Computed values

- tetragonal ordered Mg₀.₂₅Cd₀.₂₅Zn₀.₅Se in I-42m, no. 121: PET-OMAD-S (machine-learned potential) ΔEf -0.77 eV per atom
- orthorhombic RuMo₂Al in Ama2, no. 40: PBEsol ΔEf -0.19 eV per atom
- hexagonal BaNi₃Ag₂ in P6/mmm, no. 191: MACE-MPA-0 (machine-learned potential) ΔEf 0.12 eV per atom
- rhombohedral ordered In₀.₈₇₅Al₀.₁₂₅Sb in R3m, no. 160: PET-MAD-S 1.6+D3(BJ) (machine-learned potential) ΔEf -0.20 eV per atom
- monoclinic BaNi₂As₂ in C2/m, no. 12: HSE06 (remark: doubtful: it includes the strain energy of another functional's geometry) ΔEf -0.72 eV per atom
- monoclinic LaZn₂Ge₂ in C2/m, no. 12: vdW-DF-cx (remark: doubtful: it includes the strain energy of another functional's geometry) ΔEf -0.48 eV per atom
- monoclinic AlGa₂NO₇ in Cm, no. 8: r2SCAN+D3(BJ) (remark: doubtful: it includes the strain energy of another functional's geometry) ΔEf -1.65 eV per atom
- tetragonal LaCuZnGa₂ in I-4m2, no. 119: LAK (remark: doubtful: it includes the strain energy of another functional's geometry) ΔEf -0.53 eV per atom
- tetragonal Ca₂ScTaO₆ in I4/m, no. 87: WC (remark: doubtful: it includes the strain energy of another functional's geometry) ΔEf -3.25 eV per atom
- monoclinic Ba₂In₃Sn in Cm, no. 8: AM05 (remark: doubtful: it includes the strain energy of another functional's geometry) ΔEf -0.51 eV per atom
- KTl2TaO4 in Cm: LDA (remark: doubtful: it includes the strain energy of another functional's geometry) ΔEf -2.01 eV per atom
- CsAgHgSe2 in I-4m2: MS1 ΔEf -0.55 eV per atom
- Cs2Sb2SeTe3 in P1: MS0 ΔEf -0.61 eV per atom
- monoclinic GaBi₃Se₃Te₃ in Pm, no. 6: revTPSS (remark: doubtful: it includes the strain energy of another functional's geometry) ΔEf -0.29 eV per atom
- trigonal Hf₂SnS₃Te₃ in P3m1, no. 156: HSE06 (remark: doubtful: it includes the strain energy of another functional's geometry) ΔEf -0.95 eV per atom
- hexagonal AuZnGa in P-62m, no. 189: LAK (remark: doubtful: it includes the strain energy of another functional's geometry) ΔEf -0.06 eV per atom